First-principles data

* gaseous ZrF2Cl2, name: dichlorodifluorozirconium: binary-encounter-Bethe (BEB) theory on G0W0 levels//ωB97X-D3(BJ) (remark: not checked against measurements) electron-impact ionization rate coefficient (Maxwellian electrons, kT = 2 eV) 1.3e-16 m³/s, electron-impact ionization rate coefficient (Maxwellian electrons, kT = 3 eV) 1.5e-15 m³/s, electron-impact ionization rate coefficient (Maxwellian electrons, kT = 5 eV) 1.2e-14 m³/s, electron-impact ionization rate coefficient (Maxwellian electrons, kT = 10 eV) 7.5e-14 m³/s
* a-Al2O3 on monolayer WSe2, Al atom (bonded to 6 O at 1.81 to 2.08 Å; 2.0 Å from the defect's centre; 3.4 Å into the amorphous Al2O3 from the interface) at an O dangling bond (backed by one Al) (charge -1; 1.7 Å into the amorphous Al2O3 from the interface) in a stack: HSE06 ΔSCF on HSE06+D3(BJ) geometries (remark: atoms' shifts narrowly missed their lab check; one small model of the interface; includes a wider rearrangement of the stack; a bond of the stack has broken; the defect has rebonded away from its first site; the frozen core made Al's shifts 12% off in test molecules) core-level Al 2p binding-energy shift (relative to the mean line inside the amorphous Al2O3 without the defect) -0.76 eV